| crystal | system | method | interatomic distance between the newly bonded N and H atoms in the product [angstrom] |
|---|---|---|---|
| β-Si3N4(10-10) with 4.5 NH2 and 4.5 NH per nm² | etch step (*N)SiF3 + HF(g) + HF(g) → *NH + HF(g) + SiF4(g) (HF breaking the last Si-N back bond, with a second HF as the proton's relay; once the site has reacted with 2 HF; the site also has a dative bond to *NH2), 1.32 nm² cell | r2SCAN+rVV10 | 1.01 |